DFT results

HSE06 run on 4H-SiC (space group P63mc), Au on Si's site, 4H polytype, hexagonal (h) Si site, neutral, 3 unpaired electrons (remark: from a small supercell, whose images affect the defect strongly) finished: nearest-neighbor Au–C distance (3 C atoms) = 2.11 angstrom, Au–C bond-stretching force constant (3 nearest C neighbours) = 7.3 eV/Å², 4th shortest Au–C interatomic distance = 2.12 angstrom, Au–C stretching force constant for the 4th nearest C atom = 6.4 eV/Å²